Simulation summary

- clean (-111)-oriented monoclinic HfO$_{2}$ surface, surface Hf atom (bonded to 5 O, and to I of the adsorbate; 0.8 Å below the adsorbate-free surface's top heavy atom) beside reacted TiI4 (split into I3Ti (on Hf and O) and I (on Hf)), θ = 0.76 nm⁻²: PBEsol ΔSCF on r²SCAN+rVV10 geometries (remark: its lab check passed, but had no case like this; its calibration, in a metal, may not carry over; other products may be lower; less sure for a transition metal in a compound) Hf 4f7/2 core ionization energy (relative to the vacuum level of the surface with no adsorbate, calibrated using one experimental peak) 21.08 eV